First-principles data

crystal, space group, case, theory, substitution energy [eV]
hexagonal InGaO3, P63/mmc, "Zn substituting for In, 1 in 6", DFT-LDA, 2.62
HfMoC2, P-3m1, "Nb_Hf center, 1/9 substitution", DFT (PBE), 0.48